DFT results

formula; system; theory; remark; result
perovskite CaTiO3 with 1 W for Ti and 1 Ca vacancy in 8 formula units; lowest arrangement found, stress-free, space group P1, pseudocubic axes a ≤ b ≤ c; r²SCAN+rVV10; not checked against measurements; "lattice constant a 3.809 Å; lattice constant b 3.809 Å; lattice constant c 3.814 Å; volume per formula unit 55.33 Å³"
layered hexagonal (held flat) AlN with Zn on 8.33% of the cation sites and Ti on 8.33% of the cation sites; clamped to the wurtzite phase's (0001) plane at -3% biaxial strain, one quasi-random Al40Zn4Ti4N48 cell; PBEsol; not checked against measurements; "lattice constant a 3.050 Å; lattice constant c 4.652 Å"
rutile-type TiO2 with 2 substitutional Ga on the Ti sublattice and 1 vacancy on the O sublattice per 8-formula-unit cell; lowest arrangement found, (110) film clamped to the lattice of IrO2, space group P1, the ideal rutile cell's axes a ≤ b; LDA; "not checked against measurements; for one orientation of the dopants; the film keeps a shear from its dopants' order"; "lattice constant a 4.430 Å; lattice constant b 4.449 Å; lattice constant c 3.140 Å"
Li+Hf co-substituted GaN in the zinc blende structure (cation site fractions: Li 2.08%, Hf 4.17%); stress-free, one quasi-random Ga45Hf2LiN48 cell; r²SCAN+rVV10; not checked against measurements; lattice constant a 4.510 Å